Compound, Method, Result, expt.
Pm-3m CsBr(110) on P63/mmc WSe2(0001), r2SCAN+rVV10 with HSE06 band edges, valence-band edge of CsBr above that of WSe2 -1.17 eV; conduction-band edge of CsBr above that of WSe2 2.98 eV, -
film of R-3m Ba3As2O8(0001) on Pm-3m BaZrO3(100), r2SCAN+rVV10 with HSE06 band edges, valence-band edge of Ba3As2O8 above that of BaZrO3 -1.18 eV; conduction-band edge of Ba3As2O8 above that of BaZrO3 0.414 eV, -
"F-43m GaSb(100) on I-4 ZnAl2Te4(001), fit 2", r2SCAN+rVV10 with HSE06 band edges, valence-band edge of GaSb above that of ZnAl2Te4 1.58 eV; conduction-band edge of GaSb above that of ZnAl2Te4 -0.00198 eV, -
film of Cmcm Sr2Ta2O7(010) on Fm-3m CaSe(100), r2SCAN+rVV10 with HSE06 band edges, valence-band edge of Sr2Ta2O7 above that of CaSe -2.74 eV; conduction-band edge of Sr2Ta2O7 above that of CaSe -1.23 eV, -
film of I4mm Pb2ZrTiO6(110) [perovskite (100)] on Fm-3m LaN(100), r2SCAN+rVV10 with HSE06 band edges, valence-band edge of Pb2ZrTiO6 above that of LaN -1.62 eV, -
film of Pbam Bi2Al4O9(100) on Pm-3m BaSnO3(110), r2SCAN+rVV10 with HSE06 band edges, valence-band edge of Bi2Al4O9 above that of BaSnO3 0.108 eV; conduction-band edge of Bi2Al4O9 above that of BaSnO3 1.38 eV, -
Pnma SrTa2O6(100) on F-43m GaAs(110), r2SCAN+rVV10 with HSE06 band edges, valence-band edge of SrTa2O6 above that of GaAs -4.72 eV; conduction-band edge of SrTa2O6 above that of GaAs -1.22 eV, -
P4/nmm LaCuOS(001) on Pm-3m TlBr(100), r2SCAN+rVV10 with HSE06 band edges, valence-band edge of LaCuOS above that of TlBr 1.04 eV; conduction-band edge of LaCuOS above that of TlBr 2.04 eV, -
R-3c AlF3(10-14) on Pbcn AlTaO4(010), r2SCAN+rVV10 with HSE06 band edges, valence-band edge of AlF3 above that of AlTaO4 -3.21 eV; conduction-band edge of AlF3 above that of AlTaO4 2.55 eV, -
film of P-43m Cu3TaTe4(100) on Cmcm Sr3Sn2O7(100), r2SCAN+rVV10 with HSE06 band edges, valence-band edge of Cu3TaTe4 above that of Sr3Sn2O7 1.46 eV; conduction-band edge of Cu3TaTe4 above that of Sr3Sn2O7 -1.03 eV, -
film of Imma SiB3(110) on P-4m2 InGaP2(100) [zincblende (110)], r2SCAN+rVV10 with HSE06 band edges, valence-band edge of SiB3 above that of InGaP2 -0.369 eV; conduction-band edge of SiB3 above that of InGaP2 0.0400 eV, -
F-43m SiC(110) on P21/c La2Si2O7(011), r2SCAN+rVV10 with HSE06 band edges, valence-band edge of SiC above that of La2Si2O7 2.39 eV; conduction-band edge of SiC above that of La2Si2O7 -2.33 eV, -
film of Cmce P(010) on Pna21 ZnGeN2(010), r2SCAN+rVV10 with HSE06 band edges, valence-band edge of P above that of ZnGeN2 2.37 eV; conduction-band edge of P above that of ZnGeN2 -0.506 eV, -
film of Fd-3m C(100) on P42/nmc ZrO2(001), r2SCAN+rVV10 with HSE06 band edges, valence-band edge of C above that of ZrO2 3.77 eV; conduction-band edge of C above that of ZrO2 3.38 eV, -
film of R-3m LaSb5O12(10-14) on F-43m InP(110), r2SCAN+rVV10 with HSE06 band edges, valence-band edge of LaSb5O12 above that of InP -2.47 eV; conduction-band edge of LaSb5O12 above that of InP 0.850 eV, -
film of Fm-3m CaF2(110) on Cmc21 SrBi2Ta2O9(100), r2SCAN+rVV10 with HSE06 band edges, valence-band edge of CaF2 above that of SrBi2Ta2O9 -2.53 eV; conduction-band edge of CaF2 above that of SrBi2Ta2O9 3.23 eV, -
"P-4m2 AlInP2(001) [zincblende (100)] on F-43m GaAs(100), fit 2", r2SCAN+rVV10 with HSE06 band edges, valence-band edge of AlInP2 above that of GaAs -0.708 eV; conduction-band edge of AlInP2 above that of GaAs 0.173 eV, "the interface of GaAs with In0.5Al0.5P: valence band offset 0.62 eV (GaAs's edge is the higher), conduction band offset 0.31 eV (In0.5Al0.5P's edge is the higher)"
Fdd2 Sr3P4(010) on R-3m GeSb2Te4(0001), r2SCAN+rVV10 with HSE06 band edges, valence-band edge of Sr3P4 above that of GeSb2Te4 -0.258 eV; conduction-band edge of Sr3P4 above that of GeSb2Te4 1.02 eV, -
I41/a ZrGeO4(001) on P42/mnm SnO2(100), r2SCAN+rVV10 with HSE06 band edges, valence-band edge of ZrGeO4 above that of SnO2 -0.166 eV; conduction-band edge of ZrGeO4 above that of SnO2 2.80 eV, -
film of P2/c InNbO4(110) on P-4m2 InGaAs2(100) [zincblende (110)], r2SCAN+rVV10 with HSE06 band edges, valence-band edge of InNbO4 above that of InGaAs2 -2.94 eV; conduction-band edge of InNbO4 above that of InGaAs2 1.37 eV, -
film of P63/mmc BN(0001) on Cmc21 Al4CO4(110), r2SCAN+rVV10 with HSE06 band edges, valence-band edge of BN above that of Al4CO4 0.602 eV; conduction-band edge of BN above that of Al4CO4 0.910 eV, -
film of P-3m1 Ag2BaS2(0001) on P63/mmc MoSe2(0001), r2SCAN+rVV10 with HSE06 band edges, valence-band edge of Ag2BaS2 above that of MoSe2 0.114 eV; conduction-band edge of Ag2BaS2 above that of MoSe2 0.699 eV, -
Cmc21 SrBi2Ta2O9(110) on P63/mmc WSe2(0001), r2SCAN+rVV10 with HSE06 band edges, valence-band edge of SrBi2Ta2O9 above that of WSe2 -1.90 eV; conduction-band edge of SrBi2Ta2O9 above that of WSe2 0.425 eV, -
film of R3m BaTiO3(11-20) on P-42m AgIn5Se8(001), r2SCAN+rVV10 with HSE06 band edges, valence-band edge of BaTiO3 above that of AgIn5Se8 -1.34 eV; conduction-band edge of BaTiO3 above that of AgIn5Se8 1.15 eV, -
film of Pnma YF3(101) on P63mc CdSe(11-20), r2SCAN+rVV10 with HSE06 band edges, valence-band edge of YF3 above that of CdSe -5.11 eV; conduction-band edge of YF3 above that of CdSe 3.74 eV, -
R3c BiAlO3(11-20) on Pm-3m CsHgF3(110), r2SCAN+rVV10 with HSE06 band edges, valence-band edge of BiAlO3 above that of CsHgF3 0.932 eV; conduction-band edge of BiAlO3 above that of CsHgF3 2.28 eV, -
R-3m MgAl2Se4(0001) on P63mc ZnO(0001)A, r2SCAN+rVV10 with HSE06 band edges, valence-band edge of MgAl2Se4 above that of ZnO 1.77 eV; conduction-band edge of MgAl2Se4 above that of ZnO 1.21 eV, -
film of R-3m GeSb2Te4(0001) on F-43m CuCl(110), r2SCAN+rVV10 with HSE06 band edges, valence-band edge of GeSb2Te4 above that of CuCl 0.708 eV; conduction-band edge of GeSb2Te4 above that of CuCl -1.43 eV, -
Immm RbO(011) on P42/nmc ZrO2(100), r2SCAN+rVV10 with HSE06 band edges, valence-band edge of RbO above that of ZrO2 1.49 eV; conduction-band edge of RbO above that of ZrO2 -0.701 eV, -
film of Ama2 Sr2GeSe4(010) on Cmcm Ta3N5(001), r2SCAN+rVV10 with HSE06 band edges, valence-band edge of Sr2GeSe4 above that of Ta3N5 -0.297 eV; conduction-band edge of Sr2GeSe4 above that of Ta3N5 0.100 eV, -
Fm-3m Na2S(111) on P63mc PbI2(0001) [4H polytype], r2SCAN+rVV10 with HSE06 band edges, valence-band edge of Na2S above that of PbI2 1.56 eV; conduction-band edge of Na2S above that of PbI2 2.94 eV, -
film of Fm-3m ScN(100) on P63/mmc WSe2(0001), r2SCAN+rVV10 with HSE06 band edges, valence-band edge of ScN above that of WSe2 0.478 eV; conduction-band edge of ScN above that of WSe2 -0.0144 eV, -